Calculated properties

LAK on r2SCAN geometries run on amorphous InGaZnO4 of low density (4.75 g/cm³), In atom (bonded to 4 O at 2.02 to 2.09 Å), defect-free, quenched sample 8 (remark: such values missed their lab check, which had only other elements; a learned potential made the glass) finished: ¹¹⁵In NQCC (C_Q) = -215 MHz